Calculated properties

Within r²SCAN, a neutral Zn-on-Cu antisite (Zn_Cu) (site 2 of 3) in Ca₂Cu₄ZnSi₃ (space group P4̄m2) (30-atom supercell) is found to have a mean outward shift of the defect site's first shell of neighbours of 0.075 Å and a largest shift of a host atom of 0.078 Å.

Within r²SCAN, a neutral O vacancy (next to 2 Zr) in Ba3Zr2TiO9 (space group P-3m1) (30-atom cell) is found to have a mean outward shift of the defect site's first shell of neighbours of 0.103 Å and a largest shift of a host atom of 0.104 Å.

Within r²SCAN, a neutral Ga-site vacancy (V_Ga) (site 1 of 4) in Ga₄N₃As (space group Pmn2₁) (32-atom supercell) is found to have a mean outward shift of the defect site's first shell of neighbours of 0.200 Å and a largest shift of a host atom of 0.299 Å.

A neutral W-site vacancy (V_W) (site 1 of 2) in hP16-WB₃ (48-atom supercell) was studied in r²SCAN, where its mean outward shift of the defect site's first shell of neighbours equals -0.048 Å and its largest shift of a host atom equals 0.065 Å.

A neutral N vacancy in Sc4SnN2S (space group P-6m2) (32-atom cell) was studied in r²SCAN, where its mean outward shift of the defect site's first shell of neighbours equals 0.086 Å and its largest shift of a host atom equals 0.090 Å.

Within GGA-PBEsol, a neutral Zn-on-Ca antisite (Zn_Ca) in Ca₂Cu₄ZnGe₃ (space group P4̄m2) (30-atom supercell) is found to have a mean outward shift of the defect site's first shell of neighbours of -0.006 Å and a largest shift of a host atom of 0.180 Å.

Within r²SCAN, a neutral As-site vacancy (V_As) (site 4 of 5) in Ga₃Al₃NAs₅ (space group Pm) (24-atom supercell) is found to have a mean outward shift of the defect site's first shell of neighbours of -0.259 Å and a largest shift of a host atom of 0.557 Å.

A neutral O vacancy (site 2 of 4) in WRuIr2O8 (space group Cmm2) (24-atom cell) was studied in r²SCAN, where its mean outward shift of the defect site's first shell of neighbours equals -0.144 Å and its largest shift of a host atom equals 0.226 Å.

A neutral Fe-site vacancy (V_Fe) in FeAlF₆ (space group P3̄1c) (48-atom supercell) was studied in r²SCAN, where its mean outward shift of the defect site's first shell of neighbours equals -0.107 Å and its largest shift of a host atom equals 0.285 Å.

A neutral Sr-site vacancy (V_Sr) (site 1 of 2) in Sr₃Ti₂SnO₉ (space group P3̄m1) (30-atom supercell) was studied in GGA-PBEsol, where its mean outward shift of the defect site's first shell of neighbours equals 0.049 Å and its largest shift of a host atom equals 0.104 Å.

Within r²SCAN, a neutral In-site vacancy (V_In) (site 4 of 5) in In₅AlAs₂Sb₄ (space group Pm) (24-atom supercell) is found to have a mean outward shift of the defect site's first shell of neighbours of -0.208 Å and a largest shift of a host atom of 0.240 Å.

Within r²SCAN, a neutral O-site vacancy (V_O) (4-fold site) in BaMg₂As₂O₈ (space group R3̄) (52-atom supercell) is found to have a mean outward shift of the defect site's first shell of neighbours of -0.183 Å and a largest shift of a host atom of 0.183 Å.

Within r²SCAN, a neutral P-site vacancy (V_P) (site 1 of 3) in ordered GaP₀.₇₅Sb₀.₂₅ (space group P3m1) (32-atom supercell) is found to have a mean outward shift of the defect site's first shell of neighbours of -0.526 Å and a largest shift of a host atom of 2.283 Å.

A neutral Au-on-Pd antisite (Au_Pd) in PdAuAg₄ (space group C2/m) (36-atom supercell) was studied in r²SCAN, where its mean outward shift of the defect site's first shell of neighbours equals 0.020 Å and its largest shift of a host atom equals 0.024 Å.

Within r²SCAN, a neutral Sr-site vacancy (V_Sr) (site 1 of 2) in Sr₆SeTe₅ (space group C2/m) (36-atom supercell) is found to have a mean outward shift of the defect site's first shell of neighbours of 0.073 Å and a largest shift of a host atom of 0.214 Å.

Within r²SCAN, a neutral Sc-site vacancy (V_Sc) (site 2 of 2) in Sc₃TiN₄ (space group Cmmm) (32-atom supercell) is found to have a mean outward shift of the defect site's first shell of neighbours of 0.091 Å and a largest shift of a host atom of 0.165 Å.

Within r²SCAN, a neutral Ni-site vacancy (V_Ni) (site 1 of 3) in Ni₇Sn (space group P6̄m2) (24-atom supercell) is found to have a mean outward shift of the defect site's first shell of neighbours of 0.005 Å and a largest shift of a host atom of 0.025 Å.

A neutral Ni-on-Co antisite (Ni_Co) (next to 8 Co, 2 Cu and 2 Ni) in Co₄NiCu (space group R3) (24-atom supercell) was studied in r²SCAN, where its mean outward shift of the defect site's first shell of neighbours equals 0.001 Å and its largest shift of a host atom equals 0.028 Å.

A neutral Nb-site vacancy (V_Nb) in ordered Ta₀.₈Nb₀.₂ (space group I4/m) (25-atom supercell) was studied in r²SCAN, where its mean outward shift of the defect site's first shell of neighbours equals -0.125 Å and its largest shift of a host atom equals 0.129 Å.

Within r2SCAN+rVV10, a neutral Mo-on-Zr antisite (Mo_Zr) in ZrMoSeTe₃ (space group P3m1) (24-atom supercell) is found to have a mean outward shift of the defect site's first shell of neighbours of -0.112 Å and a largest shift of a host atom of 0.146 Å.

Within r²SCAN, a neutral Ru-site vacancy (V_Ru) in Sc₄RuIr₃ (space group I4/mmm) (32-atom supercell) is found to have a mean outward shift of the defect site's first shell of neighbours of 0.003 Å and a largest shift of a host atom of 0.029 Å.

Within r2SCAN+D3(BJ), a neutral Zr-on-Hf antisite (Zr_Hf) (site 1 of 2) in Hf₂ZrTaS₈ (space group P2/m) (24-atom supercell) is found to have a mean outward shift of the defect site's first shell of neighbours of 0.018 Å and a largest shift of a host atom of 0.018 Å.

A neutral Sb-site vacancy (V_Sb) (site 1 of 3) in ordered In₀.₇₅Ga₀.₂₅As₀.₆₂₅Sb₀.₃₇₅ (space group Cm) (32-atom supercell) was studied in r²SCAN, where its mean outward shift of the defect site's first shell of neighbours equals -0.240 Å and its largest shift of a host atom equals 0.826 Å.

A neutral Sn-on-Cu antisite (Sn_Cu) (next to 8 Pd and 4 Sn) in Pd₄Cu₃Sn₂ (space group C2/m) (36-atom supercell) was studied in r²SCAN, where its mean outward shift of the defect site's first shell of neighbours equals 0.053 Å and its largest shift of a host atom equals 0.165 Å.

Within r²SCAN, a neutral Pt-on-Sn antisite (Pt_Sn) in Pt₉InSn₂ (space group P4/mmm) (24-atom supercell) is found to have a mean outward shift of the defect site's first shell of neighbours of -0.012 Å and a largest shift of a host atom of 0.082 Å.

A neutral Si-site vacancy (V_Si) (6-fold site) in Pt₂PdSi₄ (space group R3̄m) (28-atom supercell) was studied in r²SCAN, where its mean outward shift of the defect site's first shell of neighbours equals 0.118 Å and its largest shift of a host atom equals 0.184 Å.

Within r²SCAN, a neutral Li-on-I antisite (Li_I) in Li₂NiO₆I (space group R3) (40-atom supercell) is found to have a mean outward shift of the defect site's first shell of neighbours of 0.192 Å and a largest shift of a host atom of 0.239 Å.

Within GGA-PBEsol, a neutral In-site vacancy (v_In) in Mg₂InVO₆ (space group R3) (40-atom supercell) is found to have a mean outward shift of the defect site's first shell of neighbours of 0.193 Å and a largest shift of a host atom of 0.211 Å.

A neutral Al-site vacancy (V_Al) in ordered In₀.₂₅Ga₀.₅Al₀.₂₅As (space group I4̄2m) (32-atom supercell) was studied in r²SCAN, where its mean outward shift of the defect site's first shell of neighbours equals -0.206 Å and its largest shift of a host atom equals 0.208 Å.

A neutral P-on-As antisite (site 2 of 5) in Ga8P3As5 (space group Cm) (32-atom cell) was studied in r²SCAN, where its mean outward shift of the defect site's first shell of neighbours equals -0.055 Å and its largest shift of a host atom equals 0.065 Å.

A neutral Ga-site vacancy (V_Ga) (4-fold site) in Ba₂Sr₃InGa₅ (space group P6̄m2) (33-atom supercell) was studied in r²SCAN, where its mean outward shift of the defect site's first shell of neighbours equals -0.042 Å and its largest shift of a host atom equals 0.162 Å.

A neutral S-site vacancy (V_S) (next to 3 W) in TaWS₂Se₂ (space group R3m) (24-atom supercell) was studied in r2SCAN+rVV10, where its mean outward shift of the defect site's first shell of neighbours equals -0.033 Å and its largest shift of a host atom equals 0.062 Å.